First-principles data

We ran r2SCAN on a Zn atom (bonded to 4 O; 3.76 Å from the defect) at an O vacancy holding two H (charge +2; as one H on metal and a hydroxyl; the missing O was bonded to 2 Ga and 2 Zn; nearest metals Ga at 1.8 Å, Zn at 2.6 Å, Zn at 2.9 Å, Ga at 3.0 Å and Zn at 3.1 Å) in amorphous gallium zinc oxide with an atomic Ga:Zn ratio of 1:1 (remark: such values missed their lab check; a learned potential made the glass; the sign means little, as η is near 1) and found that its quadrupole coupling C_Q of ⁶⁷Zn is 27.6 MHz and its field-gradient asymmetry η is 0.94. We ran optB88-vdW//r2SCAN+rVV10 on the reaction Mo(CO)6 → Mo(CO)5* + CO* at a full inhibitor layer of trichloro(propyl)silane (bound by Si(nPr)Cl3 → SiC3H7* + 3 Cl*; 1.3 per nm²) on bare W(110) surface (1.48 nm² cell) (remark: not checked against measurements; an unconfirmed saddle; the inhibitors move aside, over an unknown barrier) and found that its transition-state energy (relative to the separated reactants) is -2.36 eV, its activation barrier (from the adsorbed state) is 0.30 eV and its shift of the transition-state energy by the inhibitor (inhibited less uninhibited surface, each at its best site) is 2.14 eV. When the aqueous conversion of [Sn(H3SiO4)(OH)3(H2O)2] (distorted octahedral, singlet, ligand bound by 1 O, protonated at O ×3) to [Sn(H3SiO4)(OH)3(H2O)] (trigonal bipyramidal, singlet, ligand bound by 1 O, protonated at O ×3) (balanced by liquid water; ligand, in any protonation state: silicate) is calculated with r2SCAN-D4/SMD//B3LYP-D4 with no outer waters (remark: not checked against measurements), the standard Gibbs energy change at 25 °C is 14.6 kJ/mol. When interstitial nitrogen (Nᵢ) in VSi₂ (space group #180) is calculated with LAK + defect scattering theory (remark: not checked against measurements; only the initial slope, as a whole at.% may add far less), the residual resistivity in the dilute limit (averaged over directions) is 58.5 μΩ cm per at.%. We ran PBEsol on r2SCAN geometries on Si-site N at a (001) planar stacking fault (SF) in TiSi₂ (space group #70) (with a shift of 1/4[110], axes b < a < c) (remark: not checked against measurements; the reference site may not be converged; a lower structure may be missing) and found that its segregation energy (on the site nearest the fault plane, negative if bound) is -0.201 eV. We ran HSE06 on r2SCAN+rVV10 geometries on a free-standing (100) film of 8 cation layers cut from tetragonal (P42/nmc) Hf0.5Zr0.5O2 (indexed on a 3.6 × 3.6 × 5.2 Å cell, Hf and Zr in alternate planes, with 1 × (O replaced by 2 F) on each face per 37 Å² cell) (remark: this method missed its lab check; it may have no barrier to the lower form; only metastable; the k-mesh can miss a band edge) and found that its ionisation energy (from the bulk band edge, mean of both faces) is 9.12 eV. When interstitially incorporated Mo in amorphous Cu₅₀Ta₅₀ (relaxed from the largest voids, mean over sites) is calculated with PBEsol on r2SCAN geometries (remark: not checked against measurements; a learned potential made the glass), the solution energy (against bulk Mo) is 1.08 eV and the solution energy at the easiest hop's saddle (against bulk Mo) is 2.00 eV. When the gas-phase reaction Ru(EtCp)Et(CO)2 → RuEt(CO)2 + EtCp is calculated with a collision-limit estimate on CCSD(T)//PBE0-D3(BJ) (remark: not checked against measurements), the log10 of an upper bound on the high-pressure rate constant in s⁻¹ (200 °C) is -22.7, the log10 of an upper bound on the high-pressure rate constant in s⁻¹ (300 °C) is -15.0 and the log10 of an upper bound on the high-pressure rate constant in s⁻¹ (400 °C) is -9.7. We ran LAK on r2SCAN geometries on heavily Sb-doped ZnO (P6₃mc) at a doping level of 5.9×10²⁰ cm⁻³ (1.39% of Zn replaced) (periodic array of neutral dopants, at the undoped r2SCAN lattice, site symmetry 3m, no spin-orbit coupling) (remark: not checked against measurements; another form is close in energy, and other methods may prefer it) and found that its Fermi level above the conduction band edge (undoped host with as many electrons in jellium) is 0.836 eV. When NH₂⁻ formation from gaseous TiF₂(NH₂) by electron-induced ion-pair dissociation, leaving TiF₂⁺ is calculated with B2GP-PLYP-D3(BJ)//ωB97X-D3(BJ) (remark: not checked against measurements), the thermochemical threshold energy at 0 K is 11.32 eV. When a silicon-on-hafnium substitution (SiHf) in monoclinic HfO₂ (space group #14) (net spin 0 μB at charge 0 and 1 μB at charge -1, in a metastable form at charge 0) is calculated with HSE06 + one-dimensional multiphonon theory (remark: one vibration describes it poorly; from an extrapolated curve; such values missed their lab check badly, and real capture can be far faster), the direct multiphonon capture cross-section at 300 K (electron capture at charge 0) is 9.9e-20 cm², the direct multiphonon capture cross-section at 150 K (electron capture at charge 0) is 7.4e-24 cm², the direct multiphonon capture cross-section at 450 K (electron capture at charge 0) is 3.9e-18 cm², the direct multiphonon capture coefficient at 300 K (electron capture at charge 0) is 9.3e-13 cm³/s and the activation energy of the capture cross-section near 300 K (electron capture at charge 0) is 0.28 eV. We ran transition-state theory on rev-vdW-DF2//r2SCAN+rVV10 on the reaction Ge-H* + Ru(tmm)(CO)3 → Ge-Ru(CO)3(tmm·H)* (Ru(tmm)(CO)3 = tricarbonyl(trimethylenemethane)ruthenium) on Si₀.₅Ge₀.₅(100)-2×1 surface with one hydrogen atom bonded to each end of every dimer (1.22 nm² cell, gas at 10 Pa) (remark: this method missed its lab check on sticking probabilities; from a constrained structure, not a true saddle; one random arrangement of the alloy; with estimated vibrations) and found that its Arrhenius activation energy of the reaction from the adsorbed state (250 °C) is 1.36 eV, its log10 of the rate constant of the reaction from the adsorbed state in s⁻¹ (250 °C) is -0.9, its log10 of the reverse rate constant in s⁻¹ (250 °C) is -5.1 and its log10 of the reaction probability per collision (250 °C) is -15.0. We ran transition-state theory on HSE06-D3(BJ)//r2SCAN+rVV10 on the reaction O-H* + Hf(NMe2)4 → O-Hf(NMe2)3* + HNMe2 (Hf(NMe2)4 = tetrakis(dimethylamido)hafnium) at a full inhibitor layer of (dimethylamino)trimethylsilane (bound by SiMe3(NMe2) + H* → SiC3H9* + C2H7N; 3.0 per nm²), less one molecule per cell, on hydroxylated monoclinic ZrO₂(1̄11) with 4.5 bridging OH nm⁻² (1.33 nm² cell, gas at 10 Pa) (remark: not checked against measurements; with estimated vibrations) and found that its Arrhenius activation energy of the reaction from the adsorbed state (250 °C) is 0.44 eV, its log10 of the rate constant of the reaction from the adsorbed state in s⁻¹ (250 °C) is 8.8, its log10 of the reverse rate constant in s⁻¹ (250 °C) is 9.1 and its log10 of the reaction probability per collision (250 °C) is -4.9. When the gas-phase reaction Si(NCO)4 + HF → SiF(NCO)3 + HNCO is calculated with r2SCAN-D4//PBE0-D3(BJ) (remark: not checked against measurements; the barrier from the reactants' complex may be much higher), the activation enthalpy at 298 K (one step, from separated reactants) is 80.9 kJ/mol. We ran r2SCAN on vacancy-assisted diffusion of substitutional nickel on molybdenum sites in Mo (path: the lowest for long-range travel) and found that its migration barrier is 1.29 eV. When a Ga atom (bonded to 4 O; 3.80 Å from the defect) at an O vacancy holding one H (charge +1; as H on metal; the missing O was bonded to 1 In, 1 Ga and 1 Zn; nearest metals In at 2.1 Å, Zn at 2.4 Å, Ga at 3.3 Å, In at 3.5 Å and Zn at 3.7 Å) in amorphous InGaZnO4 of low density (5.24 g/cm³) is calculated with HSE06 on r2SCAN geometries (remark: such values missed their lab check; a learned potential made the glass; includes a lasting rearrangement of the glass; the sign means little, as η is near 1), the quadrupole coupling C_Q of ⁷¹Ga is -13.6 MHz. We ran r2SCAN on the (201)[010] symmetric tilt grain boundary in θ-CuAl2 (remark: may include another fault beside the boundary) and found that its shortest Al-Al distance is 2.65 Å, its shortest Al-Cu distance is 2.47 Å and its shortest Cu-Cu distance is 2.40 Å. We ran ωB97X-D3(BJ) on the gas-phase reaction WCl5 + Si(OOH)(OSiH3)3 → W(OOSi(OSiH3)3)Cl4 + HCl (second reactant: a molecular model of a hydroperoxide; surface modeled: silica) (remark: the new group bends back onto the metal, which a surface may not allow) and found that its W-O distance (new bond in the first product) is 1.90 Å, its W-O Mayer bond order (new bond in the first product) is 1.01 and its Hirshfeld charge on the W in the first product is 0.55 e. When an N atom (bonded to 2 N) of gaseous benzotriazole (isolated molecule) is calculated with r2SCAN ΔSCF on r2SCAN+rVV10 geometries, the core-level N 1s binding energy (from the vacuum level, calibrated to one measured line) is 406.16 eV, the core-level N 1s binding-energy shift (relative to N bonded to 3 H in gaseous NH3) is 0.64 eV, the initial-state part of the N 1s shift (relative to N bonded to 3 H in gaseous NH3) is 2.53 eV and the final-state (screening) part of the N 1s shift (relative to N bonded to 3 H in gaseous NH3) is -1.89 eV. When O substituted for one Ta atom 0.9 Å beneath the N-terminated (101̄1) surface of ε-TaN (O relaxes off the site) is calculated with rev-vdW-DF2 (remark: this method missed its lab check on pure metals; a host atom moved far off its site; metastable, as the impurity lies over 1 eV lower away from the site; reference state: metastable, as the impurity lies over 1 eV lower away from the site), the segregation energy (from the like site 3.3 Å deep, negative if this site is favored) is -1.76 eV. When oxygen vacancy near the interface of silicon (001) with SiO₂ (5.9 Å into the amorphous SiO2 from interface 1, total charge 0, reaction: Si-Si + HF → Si-F + H-Si) is calculated with r2SCAN (remark: one path at one site in one model; not checked against measurements), the energy of the initial state relative to the neutral site alone and HF in the gas is 0.66 eV, the energy of the transition state relative to the neutral site alone and HF in the gas is 1.31 eV and the energy of the final state relative to the neutral site alone and HF in the gas is -1.30 eV. We ran HSE06 on interstitial silicon (Siᵢ) in ferroelectric LiNbO₃ (space group #161) (with the pure elements as reservoirs) (remark: a lower state may be missing; not checked against measurements) and found that its formation energy with Fermi level at valence band top (charge +2) is -6.95 eV. When an O atom (bonded to 1 In, 1 Ga and 1 Zn at 1.86 to 2.18 Å) in non-crystalline In–Ga–Zn oxide with [In]:[Ga]:[Zn] = 3:1:2 (defect-free, quenched sample 6) is calculated with HSE06 on r2SCAN geometries (remark: such values missed their lab check; a learned potential made the glass), the quadrupole coupling C_Q of ¹⁷O is 3.68 MHz. We ran CCSD(T)//ωB97X-D3(BJ) on the gas-phase dissociative electron attachment e⁻ + Si(vinyl)F2 → SiF2⁻ + C2H3 (remark: not checked against measurements) and found that its thermochemical threshold energy at 0 K is 1.81 eV. We ran CCSD(T)//ωB97X-D3(BJ) on the gas-phase dissociative ionization e⁻ + LuCl2 → LuCl + Cl⁺ + 2 e⁻ (remark: not checked against measurements) and found that its thermochemical threshold energy at 0 K is 17.24 eV. We ran CCSD(T)//PBE0-D3(BJ) on the gas-phase reaction Pb(NMe2)2 → PbH(NMe2) + MeN=CH2 (remark: not checked against measurements) and found that its reaction enthalpy at 298 K is 103.2 kJ/mol. When perovskite SrZrO3 ((110) film at -2% biaxial strain, space group Pnma, pseudocubic axes a ≤ b) is calculated with PBEsol on r2SCAN+rVV10 geometries (remark: this method missed its lab check), the optical permittivity along a is 4.68, the optical permittivity along b is 4.68 and the optical permittivity along c is 4.64. When the fragmentation of adsorbed Al(CH₃)₂Br into Al(CH₃)Br and CH₃ adspecies on Al-terminated Al₃Ta(110) is calculated with harmonic transition-state theory on optB88-vdW//rev-vdW-DF2 (remark: the same calculation in rev-vdW-DF2 missed its lab check on barriers; no saddle was found on the path), the log10 of the forward rate constant in s⁻¹ (200 °C) is 12.2, the log10 of the forward rate constant in s⁻¹ (300 °C) is 12.7, the log10 of the forward rate constant in s⁻¹ (400 °C) is 13.0, the log10 of the backward rate constant in s⁻¹ (300 °C, per site at unit coverages) is 13.1 and the log10 of the reaction probability per collision from the gas (300 °C) is 0.0. We ran DD-r2SCAN on Ir on Al's site in α-Al2O3 (space group R-3c) (in its lowest form at each charge) (remark: not checked against measurements) and found that its lowest principal value of the elastic dipole (positive if it expands the crystal) (charge 0) is 11.1 eV, its middle principal value of the elastic dipole (positive if it expands the crystal) (charge 0) is 12.1 eV and its highest principal value of the elastic dipole (positive if it expands the crystal) (charge 0) is 12.1 eV. We ran rev-vdW-DF2//r2SCAN+rVV10 on an inhibitor layer of trimethoxy(phenyl)silane (bound by SiPh(OMe)3 → SiC9H13O3* + ½ H2) on bare Cu(111) (1.48 nm² cell) (remark: r2SCAN+rVV10 missed its lab check on layers' densities and losses; the full layer is unfavourable at 200 °C and 100 Pa; this layer may not form) and found that its reaction energy per added molecule (from 1.3 to 2 per nm²) is 0.18 eV and its reaction energy per added molecule (from 2 to 2.7 per nm²) is 0.65 eV. We ran ωB97M-V//ωB97X-D3(BJ) on gas-phase negative ion formation via e⁻ + Ru(O)H₂ → RuH₂⁻ + O (remark: not checked against measurements) and found that its thermochemical threshold energy at 0 K is 3.77 eV. When the second TS of Si-N bond scission by NH₃ in aqueous solution (SiF₃-NHSiH₃ cluster model of silicon nitride) (3 further explicit waters, etchant at 1 mol/L, associative path; at this point: H transfer) is calculated with ωB97M-V/SMD//B3LYP-D4, the Si-N Wiberg bond order (bond to the leaving group) is 0.59, the intrinsic atomic orbital charge on the central Si is 1.98 e and the intrinsic atomic orbital charge on the leaving N is -1.05 e.